trigonal Sn3S2Se2Te2 (space group No. 156) was studied in r2SCAN+D3(BJ), where its mean density of states in a window of roughly ±0.2 eV centred on EF equals 0.214 states/eV per atom.
Fe4Ir (space group I4/m) was studied in r2SCAN meta-GGA, where its mean density of states in a window of roughly ±0.2 eV centred on EF equals 0.508 states/eV per atom, its spin polarization near the Fermi level equals 11.12 % and its largest local spin magnetic moment μ_spin equals 2.795 μ_B.
Within GGA-PBEsol, Ir3CuAl3 (space group R3m) is found to have a mean density of states in a window of roughly ±0.2 eV centred on EF of 0.621 states/eV per atom.
TaCr2C (space group Cmmm) was studied in r2SCAN meta-GGA, where its mean density of states in a window of roughly ±0.2 eV centred on EF equals 0.793 states/eV per atom and its mean magnitude of the group velocity on the Fermi surface equals 2.511 10⁵ m/s.
W2MoCo2Si4 (space group P3m1) was studied in r2SCAN meta-GGA, where its mean density of states in a window of roughly ±0.2 eV centred on EF equals 0.288 states/eV per atom, its Voigt–Reuss–Hill shear modulus equals 55.15 GPa, its isotropic Young's modulus in the Voigt–Reuss–Hill (VRH) scheme equals 151.5 GPa, its elastic constant C11 equals 263.0 GPa, its elastic constant C12 equals 179.2 GPa and its elastic constant C13 equals 152.7 GPa.
Within HSE06 hybrid DFT, trigonal W5Ta4 (space group No. 164) is found to have a mean density of states in a window of roughly ±0.2 eV centred on EF of 0.589 states/eV per atom.
VO2 (space group Fm-3m) was studied in GGA-PBEsol, where its mean density of states in a window of roughly ±0.2 eV centred on EF equals 0.668 states/eV per atom, its mean magnitude of the group velocity on the Fermi surface equals 1.457 10⁵ m/s, its spin polarization near the Fermi level equals 100 % and its largest local spin magnetic moment μ_spin equals 1.091 μ_B.
UCu2Sn2 (space group P4/nmm) was studied in PBEsol+SOC, where its mean density of states in a window of roughly ±0.2 eV centred on EF equals 1.529 states/eV per atom, its largest local spin magnetic moment μ_spin equals 1.962 μ_B and its maximum on-site orbital magnetic moment (absolute value) equals 3.380 μ_B.
rhombohedral CuPd3Mg4 (space group No. 166) was studied in optPBE-vdW, where its mean density of states in a window of roughly ±0.2 eV centred on EF equals 0.365 states/eV per atom.
tetragonal Al2Pd4La (space group No. 139) was studied in r2SCAN meta-GGA, where its mean density of states in a window of roughly ±0.2 eV centred on EF equals 0.442 states/eV per atom.
hexagonal La2AsTe (space group No. 194) was studied in rev-vdW-DF2, where its mean density of states in a window of roughly ±0.2 eV centred on EF equals 0.535 states/eV per atom.
SmS2 (space group P4/nmm) was studied in r2SCAN+D3(BJ), where its mean density of states in a window of roughly ±0.2 eV centred on EF equals 1.187 states/eV per atom and its largest local spin magnetic moment μ_spin equals 5.054 μ_B.
Within HSE06 hybrid DFT, tetragonal PdErAs2 (space group No. 129) (in the UPdAs2 lattice) is found to have a mean density of states in a window of roughly ±0.2 eV centred on EF of 1.085 states/eV per atom, a spin polarization near the Fermi level of -59.48 % and a largest local spin magnetic moment μ_spin of 2.530 μ_B.
orthorhombic MoW5Ta (space group No. 42) ((001) in-plane biaxial strain of -1.5%) was studied in GGA-PBEsol, where its mean density of states in a window of roughly ±0.2 eV centred on EF equals 0.425 states/eV per atom, its E(ε) − E(0) equals 12.14 meV atom⁻¹ and its mean biaxial stress (tension positive) equals -8.319 GPa.
Nb3S5Se (space group P3m1) (on the lattice of Re3S5Se) was studied in r2SCAN+rVV10, where its mean density of states in a window of roughly ±0.2 eV centred on EF equals 0.864 states/eV per atom.
Within r2SCAN meta-GGA, WSbBi (space group I4/mmm) is found to have a mean density of states in a window of roughly ±0.2 eV centred on EF of 0.409 states/eV per atom.
Mo2W5 (space group R-3m) (on the lattice of Ta2W5) was studied in r2SCAN+D3(BJ)-ATM+SOC, where its mean density of states in a window of roughly ±0.2 eV centred on EF equals 0.423 states/eV per atom.
Within HSE06 hybrid DFT, orthorhombic Lu2O2Cl5 (space group No. 65) (in the U2O2Cl5 lattice) is found to have a mean density of states in a window of roughly ±0.2 eV centred on EF of 0.912 states/eV per atom.
Within BLYP, AlCu7 (space group P-6m2) is found to have a mean density of states in a window of roughly ±0.2 eV centred on EF of 0.242 states/eV per atom.
Within LAK, monoclinic Sn2AgNi3Sb (space group No. 8) (under an applied pressure of 12 GPa) is found to have a mean density of states in a window of roughly ±0.2 eV centred on EF of 0.354 states/eV per atom.
Within vdW-DF2, cubic CdGaCuPt (space group No. 216) is found to have a mean density of states in a window of roughly ±0.2 eV centred on EF of 0.308 states/eV per atom and a mean magnitude of the group velocity on the Fermi surface of 10.62 10⁵ m/s.
Within optB88-vdW, WGaP (space group C2) (+4.5% biaxial strain in the (001) plane, other dimensions held) is found to have a mean density of states in a window of roughly ±0.2 eV centred on EF of 0.335 states/eV per atom.
Within r2SCAN meta-GGA, cubic CoNiZrHf (space group No. 216) (in the HfZrRuCo lattice) is found to have a mean density of states in a window of roughly ±0.2 eV centred on EF of 0.735 states/eV per atom, a mean magnitude of the group velocity on the Fermi surface of 3.605 10⁵ m/s, a spin polarization near the Fermi level of 7.06 %, a Voigt–Reuss–Hill shear modulus of 51.96 GPa, an isotropic Young's modulus in the Voigt–Reuss–Hill (VRH) scheme of 136.8 GPa and an elastic constant C11 of 183.7 GPa.
Within DFT-LDA, tetragonal Al3N2As (space group No. 119) ((001) in-plane biaxial strain of +1.5%, no out-of-plane cell relaxation) is found to have a mean density of states in a window of roughly ±0.2 eV centred on EF of 0.067 states/eV per atom.
Within MS-B86bl, Ir2Cu2Al3 (space group I4mm) is found to have a mean density of states in a window of roughly ±0.2 eV centred on EF of 0.218 states/eV per atom.
AuCd-type PtNb was studied in GGA-PBEsol, where its mean density of states in a window of roughly ±0.2 eV centred on EF equals 0.813 states/eV per atom, its mean magnitude of the group velocity on the Fermi surface equals 4.287 10⁵ m/s, its Voigt–Reuss–Hill shear modulus equals 121.5 GPa, its isotropic Young's modulus in the Voigt–Reuss–Hill (VRH) scheme equals 314.8 GPa, its VRH Poisson's ratio equals 0.295 and its polycrystalline P-wave velocity equals 5.267 km s⁻¹.
tetragonal Sn2Pt5 (space group No. 123) was studied in optB86b-vdW, where its mean density of states in a window of roughly ±0.2 eV centred on EF equals 0.209 states/eV per atom.
Within DFT-LDA, monoclinic CdTaI4 (space group No. 12) (remark: doubtful: a missing or small moment may come from starting with too little spin, or none) is found to have a mean density of states in a window of roughly ±0.2 eV centred on EF of 0.619 states/eV per atom.
ScVIr6 (space group P4/mmm) (+2.25% shear strain between [100] and [001]) was studied in HSE06 hybrid DFT, where its mean density of states in a window of roughly ±0.2 eV centred on EF equals 0.507 states/eV per atom.
trigonal VSnS4 (space group No. 164) was studied in MS-B86bl, where its mean density of states in a window of roughly ±0.2 eV centred on EF equals 0.356 states/eV per atom, its spin polarization near the Fermi level equals 92.91 % and its largest local spin magnetic moment μ_spin equals 1.339 μ_B.
orthorhombic PdHf2P (space group No. 63) was studied in optB88-vdW, where its mean density of states in a window of roughly ±0.2 eV centred on EF equals 0.622 states/eV per atom.
Within BEEF-vdW, orthorhombic InPt2Y2 (space group No. 71) (in the Y2Ni2In lattice) is found to have a mean density of states in a window of roughly ±0.2 eV centred on EF of 0.646 states/eV per atom.